a-InGaZnO$_{4}$ (cooling rate 3 K/ps), O atom (bonded to 1 In, 1 Ga and 2 Zn at 1.83 to 2.12 Å), no defects, quench #1; r2SCAN with semicore states (remark: such values missed their lab check; a learned potential made the glass); ¹⁷O quadrupolar coupling constant C_Q: -2.99 MHz